Formula; Space group; Method; Remark; Result
double perovskite Ba₂DyNbO₆; -; r²SCAN; has imaginary modes; "lowest phonon frequency ω_min (imaginary shown as negative) -80 cm-1; phonon cutoff frequency 813 cm-1"
BaCaZnS₃; Cmcm; r²SCAN; has imaginary modes; "lowest phonon frequency ω_min (imaginary shown as negative) -27 cm-1; phonon cutoff frequency 337 cm-1; highest LO phonon frequency at Γ 337 cm-1"